HfHCl₂ adsorbed on the Hf/N-terminated HfN(100) surface was studied in rev-vdW-DF2, where its shortest bond from adsorbate Hf to surface N equals 2.12 Å, its shortest bond from adsorbate Hf to surface Hf equals 3.05 Å, its shortest bond from adsorbate Cl to surface Hf equals 2.67 Å, its shortest bond from adsorbate H to surface Hf equals 2.00 Å, its Hf-Cl bond length within the adsorbate equals 2.46 Å and its Hf-H bond length within the adsorbate equals 1.97 Å.